Computed values

Within HISS, Y on Ge's site in α-quartz GeO2 (P3121) (net spin 1 μB at charge 0 and 0 μB at charge -1) (remark: the same atoms are lower as another defect; such values missed their lab check) is found to have a photon energy of vertical emission on electron capture at charge 0, if radiative of 2.25 eV, a vertical photoionization energy for electron emission from charge state -1 of 5.91 eV, a vertical emission energy for radiative capture of a hole by the defect in charge state -1 of 1.00 eV and a vertical optical ionization energy, hole to the valence band, initial charge state 0 of 4.67 eV. Within RPBE ΔSCF on r2SCAN+rVV10 geometries, a C atom (in C4H12NSi; bonded to 3 H and N; one of 2 alike) of reacted SiMe2(NMe2)2 (split into C4H12NSi (on Ta), C2H5N (on Ta) and H (on Ta)) on uncovered (110) face of tantalum (adsorbate coverage of 0.81 per nm²) (remark: its lab check passed, but had no case like this; other products may be lower) is found to have a BE(C 1s) relative to the Fermi edge with single-line experimental calibration of 285.61 eV.